Computed values

formula; method; remark; result
melt-quenched amorphous 49.5ZrO2–25.8HfO2–17.2TiO2–7.5Lu2O3 (mol%); r²SCAN+rVV10; a learned potential made the glass; "mean Born charge (Hf) 5.07 e; mean Born charge (Lu) 3.92 e; mean Born charge (O) -2.52 e; mean Born charge (Ti) 4.63 e; mean Born charge (Zr) 5.13 e"
melt-quenched amorphous 39.6In2O3–56.1ZnO–4.3Ga2O3 (mol%); r²SCAN+rVV10; a learned potential made the glass; "mean Born charge (Ga) 2.80 e; mean Born charge (In) 3.20 e; mean Born charge (O) -2.11 e; mean Born charge (Zn) 2.13 e"
melt-quenched amorphous 67.1ZrO2–17.3HfO2–8.1Sc2O3–7.5Ta2O5 (mol%); r²SCAN+rVV10; a learned potential made the glass; "mean Born charge (Hf) 5.07 e; mean Born charge (O) -2.57 e; mean Born charge (Sc) 3.89 e; mean Born charge (Ta) 6.10 e; mean Born charge (Zr) 5.22 e"
melt-quenched amorphous 55In2O3–45Ga2O3 (mol%); r²SCAN+rVV10; a learned potential made the glass; "mean Born charge (Ga) 2.99 e; mean Born charge (In) 3.28 e; mean Born charge (O) -2.10 e"
melt-quenched amorphous Si0.62Al0.38O0.724N0.724; r²SCAN+rVV10; a learned potential made the glass; "mean Born charge (Al) 2.80 e; mean Born charge (N) -2.28 e; mean Born charge (O) -1.94 e; mean Born charge (Si) 3.21 e"
melt-quenched amorphous Si0.61Al0.39O1.381N0.283; r²SCAN+rVV10; a learned potential made the glass; "mean Born charge (Al) 2.72 e; mean Born charge (N) -2.05 e; mean Born charge (O) -1.76 e; mean Born charge (Si) 3.17 e"
melt-quenched amorphous As17Ge14Se57Te12; r²SCAN+rVV10; a learned potential made the glass; "mean Born charge (As) 1.77 e; mean Born charge (Ge) 2.48 e; mean Born charge (Se) -1.20 e; mean Born charge (Te) 0.25 e"
amorphous Hf61Ta17Zr17Pb5 oxide; r²SCAN+rVV10; a learned potential made the glass; "mean Born charge (Hf) 5.04 e; mean Born charge (O) -2.52 e; mean Born charge (Pb) 3.17 e; mean Born charge (Ta) 5.95 e; mean Born charge (Zr) 5.19 e"
amorphous Zr54Hf38Ba8 oxynitride with 25% N; r²SCAN+rVV10; a learned potential made the glass; "mean Born charge (Ba) 2.97 e; mean Born charge (Hf) 4.79 e; mean Born charge (N) -3.22 e; mean Born charge (O) -2.63 e; mean Born charge (Zr) 4.95 e"
melt-quenched amorphous 72.6SnO2–12.7In2O3–8.9Ga2O3–5.7Al2O3 (mol%); r²SCAN+rVV10; a learned potential made the glass; "mean Born charge (Al) 3.00 e; mean Born charge (Ga) 3.07 e; mean Born charge (In) 3.35 e; mean Born charge (O) -2.06 e; mean Born charge (Sn) 4.06 e"
melt-quenched amorphous 27.4Ga2O3–43MgO–20.7In2O3–8.9SnO2 (mol%); r²SCAN+rVV10; a learned potential made the glass; "mean Born charge (Ga) 2.89 e; mean Born charge (In) 3.15 e; mean Born charge (Mg) 2.07 e; mean Born charge (O) -2.01 e; mean Born charge (Sn) 3.92 e"
melt-quenched amorphous 82.4SiO2–8.8B2O3–8.8La2O3 (mol%); r²SCAN+rVV10; a learned potential made the glass; "mean Born charge (B) 2.26 e; mean Born charge (La) 3.80 e; mean Born charge (O) -1.73 e; mean Born charge (Si) 3.29 e"
amorphous Sn13Sb6Ge5Se76; r²SCAN+rVV10; a learned potential made the glass; "mean Born charge (Ge) 2.54 e; mean Born charge (Sb) 2.74 e; mean Born charge (Se) -0.91 e; mean Born charge (Sn) 3.10 e"
melt-quenched amorphous 73.9Ga2O3–26.1SiO2 (mol%); r²SCAN+rVV10; a learned potential made the glass; "mean Born charge (Ga) 2.96 e; mean Born charge (O) -1.92 e; mean Born charge (Si) 3.29 e"
melt-quenched amorphous Si0.89B0.11O0.564N0.921; r²SCAN+rVV10; a learned potential made the glass; "mean Born charge (B) 2.06 e; mean Born charge (N) -2.23 e; mean Born charge (O) -1.92 e; mean Born charge (Si) 3.27 e"
melt-quenched amorphous 64.5TiO2–29Bi2O3–6.5GeO2 (mol%); r²SCAN+rVV10; a learned potential made the glass; "mean Born charge (Bi) 4.34 e; mean Born charge (Ge) 3.84 e; mean Born charge (O) -2.65 e; mean Born charge (Ti) 5.07 e"
melt-quenched amorphous Sb34As23Se43; r²SCAN+rVV10; a learned potential made the glass; "mean Born charge (As) 0.12 e; mean Born charge (Sb) 2.70 e; mean Born charge (Se) -2.14 e"
melt-quenched amorphous Y0.55Hf0.45O1.109N0.41; r²SCAN+rVV10; a learned potential made the glass; "mean Born charge (Hf) 4.47 e; mean Born charge (N) -3.07 e; mean Born charge (O) -2.57 e; mean Born charge (Y) 3.82 e"
amorphous Si53Y30La17 oxide; r²SCAN+rVV10; a learned potential made the glass; "mean Born charge (La) 3.97 e; mean Born charge (O) -1.96 e; mean Born charge (Si) 3.16 e; mean Born charge (Y) 3.69 e"
melt-quenched amorphous C46H32Si12B10 (mass density 2.359 g cm⁻³); r²SCAN+rVV10; a learned potential made the glass; "mean Born charge (B) 1.17 e; mean Born charge (C) -0.85 e; mean Born charge (H) -0.03 e; mean Born charge (Si) 2.34 e"
melt-quenched amorphous 40.8Ta2O5–42.3GeO2–16.9ZrO2 (mol%); r²SCAN+rVV10; a learned potential made the glass; "mean Born charge (Ge) 3.80 e; mean Born charge (O) -2.25 e; mean Born charge (Ta) 5.80 e; mean Born charge (Zr) 5.28 e"
amorphous Si61Y39 oxynitride with 57% N; r²SCAN+rVV10; a learned potential made the glass; "mean Born charge (N) -2.53 e; mean Born charge (O) -2.18 e; mean Born charge (Si) 3.16 e; mean Born charge (Y) 3.66 e"
amorphous Hf85Ta9Si6 oxide; r²SCAN+rVV10; a learned potential made the glass; "mean Born charge (Hf) 5.04 e; mean Born charge (O) -2.47 e; mean Born charge (Si) 3.56 e; mean Born charge (Ta) 6.06 e"
melt-quenched amorphous 81.6SnO2–11.7Ga2O3–6.7ZrO2 (mol%); r²SCAN+rVV10; a learned potential made the glass; "mean Born charge (Ga) 3.15 e; mean Born charge (O) -2.11 e; mean Born charge (Sn) 4.16 e; mean Born charge (Zr) 5.01 e"
amorphous Zn69In20Ga6Si5 oxide; r²SCAN+rVV10; a learned potential made the glass; "mean Born charge (Ga) 2.79 e; mean Born charge (In) 3.14 e; mean Born charge (O) -2.03 e; mean Born charge (Si) 3.22 e; mean Born charge (Zn) 2.09 e"
melt-quenched amorphous 64SiO2–36BaO (mol%); r²SCAN+rVV10; a learned potential made the glass; "mean Born charge (Ba) 2.61 e; mean Born charge (O) -1.79 e; mean Born charge (Si) 3.10 e"
melt-quenched amorphous 49.3In2O3–29.9SnO2–20.9MgO (mol%); r²SCAN+rVV10; a learned potential made the glass; "mean Born charge (In) 3.28 e; mean Born charge (Mg) 2.08 e; mean Born charge (O) -2.12 e; mean Born charge (Sn) 3.95 e"
melt-quenched amorphous Si0.94Mg0.06O0.384N1.038; r²SCAN+rVV10; a learned potential made the glass; "mean Born charge (Mg) 2.07 e; mean Born charge (N) -2.32 e; mean Born charge (O) -1.95 e; mean Born charge (Si) 3.23 e"
melt-quenched amorphous Ge22Sb20Te33Se25; r²SCAN+rVV10; a learned potential made the glass; "mean Born charge (Ge) 2.28 e; mean Born charge (Sb) 3.22 e; mean Born charge (Se) -2.22 e; mean Born charge (Te) -1.81 e"
melt-quenched amorphous 55.1SnO2–25.4In2O3–19.6Ga2O3 (mol%); r²SCAN+rVV10; a learned potential made the glass; "mean Born charge (Ga) 3.04 e; mean Born charge (In) 3.36 e; mean Born charge (O) -2.09 e; mean Born charge (Sn) 4.05 e"
melt-quenched amorphous As42S58; r²SCAN+rVV10; a learned potential made the glass; "mean Born charge (As) 1.83 e; mean Born charge (S) -1.32 e"
melt-quenched amorphous 63.3HfO2–19Lu2O3–7.6La2O3–10.1SiO2 (mol%); r²SCAN+rVV10; a learned potential made the glass; "mean Born charge (Hf) 4.83 e; mean Born charge (La) 4.17 e; mean Born charge (Lu) 3.71 e; mean Born charge (O) -2.40 e; mean Born charge (Si) 3.39 e"